Calculated properties

We ran MS1 on a neutral oxygen interstitial defect in Pd₃Se₈ (space group R3̄) (44-atom cell, from the pure elements) (remark: doubtful: it includes the strain energy of another functional's geometry) and found that its defect formation energy is -0.08 eV.
We ran LDA on the (0001) surface of Au2Bi3 (space group P63/mmc) (6.7 Å film) and found that its WF is 4.45 eV.
When rhenium substituting for tantalum in wolframite-type gallium orthotantalate (space group P2/c) (1 in 4) is calculated with SOGGA, the computed electronic gap between occupied and empty levels is 0.187 eV.
We ran PET-MAD-S 1.6 (machine-learned potential) on TlCsSe₂ (space group I4/mcm) and found that its heat of formation is -0.85 eV atom⁻¹.
When gallium substituting for titanium in Cr3Si-type PtTi₃ (1 in 24) is calculated with r2SCAN+SOC, the electronic density of states near the Fermi level (within about 0.4 eV) is 1.082 states/eV per atom.
When Al₂In₃Ti₃ (101̄0) (space group P6̄2m) (19.2 Å film) is calculated with MS0, the WF is 3.88 eV.
When a neutral zinc-on-palladium antisite (site 2 of 4) in ZnPd₉Ta₂ (space group P4/mmm) (24-atom cell, from the pure elements) is calculated with r2SCAN+SOC (remark: doubtful: it includes the strain energy of another functional's geometry), the defect formation energy is 1.31 eV.
When the (010) surface of SrAgBiSe3 (space group P21/m) (4.2 Å film) is calculated with r2SCAN+D3(BJ), the E_vac − E_VBM is 5.32 eV.